First-principles data

* amorphous indium gallium oxide (1:2 In:Ga) with one O replaced by N, at an O site originally bonded to Ga at 1.79 Å, Ga at 1.83 Å: HSE06 (remark: a learned potential made the glass; not checked against measurements, and a related check on crystals missed; the RPA puts such levels lower in energy; one site in one model) (+/-) level's depth below the conduction band minimum 0.90 eV
* a-In-Ga-Zn-O (In:Ga:Zn = 2:1:3) containing an O_i defect, at a site where it rests at charge 0 as a peroxide ion, with O bonded to Zn at 2.01 Å, Zn at 2.01 Å, Zn at 2.05 Å, and O bonded to Zn at 1.92 Å, In at 2.20 Å: HSE06 (remark: a learned potential made the glass; not checked against measurements, and a related check on crystals missed; the RPA puts such levels lower in energy; one site in one model) (0/2-) level's depth below the conduction band minimum 0.86 eV
* N on O's site in amorphous In-Ga oxide (In:Ga = 3:1), at an O site originally bonded to Ga at 2.01 Å, In at 2.07 Å, In at 2.08 Å, In at 2.28 Å: DD-PBE0 (remark: a learned potential made the glass; not checked against measurements, and a related check on crystals missed; a single hole may be bound too weakly; one site in one model) (+/0) level's depth below the conduction band minimum 0.63 eV, (0/-) level's depth below the conduction band minimum 1.23 eV, (+/0) level relative to the valence band maximum 2.32 eV, (0/-) level relative to the valence band maximum 1.71 eV
* O vacancy in amorphous In–Ga–O with a cation ratio In:Ga of 1:1, sample #1, 180 atoms: HISS (remark: a learned potential made the glass; not checked against measurements; corrected for the glass's own relaxation) (+2/0) charge transition level below the conduction band minimum, between the most stable site of each charge state -0.08 eV
* one N atom replacing one O atom in amorphous In-Ga-Zn oxide (In:Ga:Zn atomic ratio 1:1:4), O site originally coordinated by three Zn at 1.87, 1.92 and 1.93 Å and one In at 2.24 Å: DD-PBE0 (remark: a learned potential made the glass; not checked against measurements, and a related check on crystals missed; a single hole may be bound too weakly; one site in one model) (+/0) level's depth below the conduction band minimum 0.99 eV, (0/-) level's depth below the conduction band minimum 1.05 eV, (+/0) level relative to the valence band maximum 2.26 eV, (0/-) level relative to the valence band maximum 2.19 eV
* nitrogen substituting for oxygen in amorphous InGaZnO4 generated with a cooling rate of 3 K/ps, original O-site coordination: 1 Zn + 2 In at 1.99, 2.03 and 2.05 Å, respectively: r2SCAN (remark: a learned potential made the glass; not checked against measurements, and a related check on crystals missed; a single hole may be bound too weakly; one site in one model) (+/0) level's depth below the conduction band minimum 1.07 eV, (0/-) level's depth below the conduction band minimum 0.59 eV, (+/0) level relative to the valence band maximum 0.49 eV, (0/-) level relative to the valence band maximum 0.97 eV
* interstitial H in amorphous In-Ga-Zn oxide (In:Ga:Zn = 4:1:1), 174-atom sample no. 5: DD-PBE0 (remark: a learned potential made the glass; not checked against measurements; corrected for the glass's own relaxation) (+1/-1) CTL below the CBM (minimum-energy site for each charge, hydridic H only at -1) -0.59 eV, (+1/-1) charge transition level below the conduction band minimum, between the most stable site of each charge state -0.50 eV
* one N atom replacing one O atom in amorphous In-Ga-Zn oxide (In:Ga:Zn atomic ratio 1:4:1), 3-fold O site, pre-defect bonds to Ga of 1.88/1.89/2.00 Å: HSE06 (remark: a learned potential made the glass; not checked against measurements, and a related check on crystals missed; the RPA puts such levels lower in energy; one site in one model; may include the glass's own relaxation; includes a lasting rearrangement of the glass) (+/-) level's depth below the conduction band minimum 1.48 eV
* one Cl atom replacing one O atom in amorphous In-Ga-Zn oxide (In:Ga:Zn atomic ratio 4:2:3), per-site values, averaged: HSE06 (remark: a learned potential made the glass; not checked against measurements; some of its traps are shallow in r2SCAN, and may ionise in a larger cell) (+/-) level's depth below the conduction band minimum -0.94 eV
* F on O's site in amorphous Ga-Zn oxide (Ga:Zn = 2:1), at an O site originally bonded to Ga at 1.82 Å, Ga at 1.84 Å, Zn at 1.95 Å: DD-PBE0 (remark: a learned potential made the glass; not checked against measurements; one site in one model; includes a lasting rearrangement of the glass) (+/-) level's depth below the conduction band minimum 0.13 eV
* a-In-Zn-O (In:Zn = 1:1) containing an O_i defect, at a site where it rests at charge 0 as a peroxide ion, with O bonded to In at 2.19 Å, In at 2.23 Å, In at 2.30 Å, and O bonded to Zn at 1.99 Å, In at 2.27 Å: DD-PBE0 (remark: a learned potential made the glass; not checked against measurements, and a related check on crystals missed; one site in one model; includes a lasting rearrangement of the glass) (0/2-) level's depth below the conduction band minimum 1.03 eV, (0/2-) level relative to the valence band maximum 1.50 eV
* interstitial H in amorphous In-Ga-Zn oxide (In:Ga:Zn = 5:1:6), 162-atom sample no. 6: HSE06 (remark: a learned potential made the glass; not checked against measurements; the RPA puts such levels lower in energy) (+1/-1) CTL below the CBM (minimum-energy site for each charge, hydridic H only at -1) -0.95 eV, (+1/-1) charge transition level below the conduction band minimum, between the most stable site of each charge state -0.75 eV
* a-In-Ga-O (In:Ga = 2:1) containing an O_i defect, peroxo species when q = 0, r(O–In) = 2.10, 2.12 Å and, for the partner atom, r(O′–In) = 2.27, 2.33 Å: HSE06 (relaxed in HSE06) (remark: a learned potential made the glass; not checked against measurements, and a related check on crystals missed; the RPA puts such levels lower in energy; one site in one model) (0/2-) level's depth below the conduction band minimum 0.82 eV
* interstitial O2 molecule in 2:3:1 amorphous In-Ga-Zn oxide (ratio In:Ga:Zn), at a void-edge site hosting molecular O2 (S = 1) at q = 0, neither O coordinated to a metal: DD-PBE0 (remark: a learned potential made the glass; not checked against measurements, and a related check on crystals missed; one site in one model) (0/2-) level's depth below the conduction band minimum 1.21 eV, (0/-) level's depth below the conduction band minimum 0.75 eV, (-/2-) level's depth below the conduction band minimum 1.67 eV
* an interstitial O2 molecule in amorphous Ga-Zn oxide (Ga:Zn = 1:2), at a site beside a void where it rests at charge 0 as a triplet O2 molecule, with O bonded to no metal, and O bonded to no metal: HSE06 (remark: a learned potential made the glass; not checked against measurements, and a related check on crystals missed; one site in one model; includes a lasting rearrangement of the glass) (0/-) level's depth below the conduction band minimum 0.48 eV, (-/2-) level's depth below the conduction band minimum 0.75 eV
* amorphous indium gallium oxide (1:5 In:Ga) with one O replaced by N, on a fourfold-coordinated O site with Ga neighbors at 1.89, 1.93, 2.06 and 2.28 Å in the defect-free host: HSE06 (relaxed in HSE06) (remark: a learned potential made the glass; not checked against measurements, and a related check on crystals missed; one site in one model) (0/-) level's depth below the conduction band minimum 1.42 eV, (0/-) level relative to the valence band maximum 1.75 eV
* F on O's site in amorphous In-Ga-Zn oxide (In:Ga:Zn = 1:3:2), at an O site originally bonded to Ga at 1.82 Å, Ga at 1.88 Å, Zn at 1.94 Å: DD-PBE0 (remark: a learned potential made the glass; not checked against measurements; one site in one model; the ion has left its site, so it's more like an interstitial near a neutral vacancy) (+/-) level's depth below the conduction band minimum 0.16 eV
* self-localized holes in the peroxide configuration (q = +2) in an amorphous In-Zn-O network with 2 In to every 1 Zn, on atoms within a few Å of an O site at the top of the valence band, originally bonded to Zn at 1.91 Å, Zn at 2.13 Å, In at 2.14 Å, In at 2.18 Å: DD-PBE0 (remark: a learned potential made the glass; not checked against measurements, and a related check on crystals missed; a single hole may be bound too weakly; one site in one model; includes a lasting rearrangement of the glass) (2+/+) level's depth below the conduction band minimum 0.80 eV, (2+/+) level relative to the valence band maximum 1.74 eV
* one N atom replacing one O atom in amorphous In-Ga-Zn oxide (In:Ga:Zn atomic ratio 3:1:2), on a fourfold-coordinated O site with In neighbors at 2.08, 2.16, 2.20 and 2.28 Å in the defect-free host: HSE06 (remark: a learned potential made the glass; not checked against measurements, and a related check on crystals missed; a single hole may be bound too weakly; one site in one model) (+/0) level's depth below the conduction band minimum 1.11 eV, (0/-) level's depth below the conduction band minimum 1.12 eV, (+/0) level relative to the valence band maximum 1.20 eV, (0/-) level relative to the valence band maximum 1.20 eV
* amorphous indium zinc oxide (1:2 In:Zn) with one O replaced by N, at an O site originally bonded to Zn at 1.93 Å, Zn at 2.07 Å, Zn at 2.07 Å, Zn at 2.15 Å, Zn at 2.16 Å: HSE06 (remark: a learned potential made the glass; not checked against measurements, and a related check on crystals missed; the RPA puts such levels lower in energy; one site in one model) (+/-) level's depth below the conduction band minimum 0.69 eV
* a-In-Ga-Zn-O (In:Ga:Zn = 3:1:1) containing an H_i defect, sample #5, 168 atoms: r2SCAN (remark: a learned potential made the glass; not checked against measurements; the RPA puts such levels lower in energy) (+1/-1) CTL below the CBM (minimum-energy site for each charge, hydridic H only at -1) -1.12 eV, (+1/-1) charge transition level below the conduction band minimum, between the most stable site of each charge state -0.73 eV
* an O vacancy in amorphous In-Ga-Zn oxide (In:Ga:Zn = 2:1:1), mean over sites: r2SCAN (remark: a learned potential made the glass; not checked against measurements; the RPA puts such levels lower in energy; some of its traps are shallow in r2SCAN, and may ionise in a larger cell) (2+/0) level's depth below the conduction band minimum -0.44 eV, EC − ε(+2/0) after any downhill hop in each charge state -0.61 eV, ε(+2/0) below the CBM, with both charge states at the same site -0.21 eV
* a-In-Zn-O (In:Zn = 1:3) containing an O_i defect, at a site where it rests at charge 0 as a peroxide ion, with O bonded to Zn at 2.07 Å, In at 2.28 Å, In at 2.41 Å, and O bonded to Zn at 2.05 Å, Zn at 2.10 Å, In at 2.22 Å: HSE06 (relaxed in HSE06) (remark: a learned potential made the glass; not checked against measurements, and a related check on crystals missed; one site in one model; includes a lasting rearrangement of the glass) (0/-) level's depth below the conduction band minimum 0.60 eV, (0/2-) level relative to the valence band maximum 1.32 eV, (0/-) level relative to the valence band maximum 1.42 eV
* substitutional Ti on the N site (Ti_N) in freestanding monolayer h-BN: HSE06 (remark: the same atoms are lower as another defect; the conduction band edge is a weakly bound state; such values missed their lab check) (2+/+) level's depth below the conduction band minimum 6.28 eV, (+/0) level's depth below the conduction band minimum 3.87 eV, (0/-) level's depth below the conduction band minimum 1.33 eV